Within r2SCAN meta-GGA, the (10-1) surface of ReSr$_{2}$LiN$_{4}$ in P2$_{1}$/m, #11 (terminated by Li over Sr) is found to have a mean of the two principal surface stresses (tension positive) of 0.9 N/m.
The (100) surface of BaPuO3 in Pnma (ending in 2 O over BaO) was studied in r2SCAN meta-GGA, where its mean of the two principal surface stresses (tension positive) equals 0.6 N/m.
The (001) surface of Co$_{4}$Fe$_{3}$Ge in P4/mmm, #123 (terminated by half a layer of FeGe over 2 Co) was studied in r2SCAN meta-GGA, where its mean of the two principal surface stresses (tension positive) equals 3.1 N/m.
Within r2SCAN meta-GGA, the (111) surface of GaPd$_{2}$Sc in Fm-3m, #225 (terminated by half a layer of Ga over Pd) is found to have a mean of the two principal surface stresses (tension positive) of 0.0 N/m.
Within r2SCAN+rVV10, the (100) surface of Cs4PbO4 in P21/c (ending in Cs over Cs and O) is found to have a mean of the two principal surface stresses (tension positive) of 0.6 N/m.
The (112) surface of tetragonal CrB in I41/amd (ending in B over Cr) was studied in r2SCAN meta-GGA, where its mean of the two principal surface stresses (tension positive) equals 3.8 N/m.
The (10-10) surface of Sc$_{2}$SbTe in P6$_{3}$/mmc, #194 (terminated by Te (out of Sc$_{2}$Te) over 2 Sc (out of Sc$_{2}$Te) and 2 Sb) was studied in r2SCAN+rVV10, where its mean of the two principal surface stresses (tension positive) equals 0.6 N/m.
The (130) surface of Ta$_{2}$HfP in Cmcm, #63 (terminated by P over Hf) was studied in r2SCAN meta-GGA, where its mean of the two principal surface stresses (tension positive) equals 3.1 N/m.
Within r2SCAN meta-GGA, the (010) surface of epsilon1-Cu$_{3}$Ge in Pmmn, #59 (terminated by half a layer of CuGe over 2 Cu) is found to have a mean of the two principal surface stresses (tension positive) of 1.1 N/m.
The (10-10) surface of K$_{2}$Cs in P6$_{3}$/mmc, #194 (terminated by half a layer of K over 2 K and Cs$_{2}$K) was studied in r2SCAN meta-GGA, where its mean of the two principal surface stresses (tension positive) equals 0.1 N/m.
The (0001) surface of Mg2PtSi in P63/mmc (ending in Mg over PtSi) was studied in r2SCAN meta-GGA, where its mean of the two principal surface stresses (tension positive) equals 1.3 N/m.
The (10-1) surface of PdTe$_{5}$ in P2/m, #10 (terminated by half a layer of Te over Te and PdTe$_{2}$) was studied in r2SCAN+rVV10, where its mean of the two principal surface stresses (tension positive) equals 0.5 N/m.